First-principles data

formula & space group & functional & density of states within about 0.2 eV of the Fermi level [states/eV per atom] \\
\hline
monoclinic TaNb2TiC4 & P2/m & rSCAN & 0.337 \\